First-principles data

r2SCAN meta-GGA gives a Zn atom (bonded to 4 O; 2.37 Å from the defect) at interstitial H (charge +1; as a hydroxyl; nearest metals Zn at 2.4 Å, Zn at 2.4 Å, Zn at 2.4 Å, Ga at 2.4 Å and In at 2.7 Å) in amorphous InGaZnO4 of low density (5.53 g/cm³) (remark: not checked against measurements; a learned potential made the glass; without the cell's charged background, about 0.2 eV higher per unit of positive charge; with the core hole its sign may differ) an initial-state chemical shift of the Zn 1s binding energy from its mean in the defect-free film of 0.40 eV and a Zn 1s BE shift (initial state only, same atom, defective minus pristine) of 0.42 eV.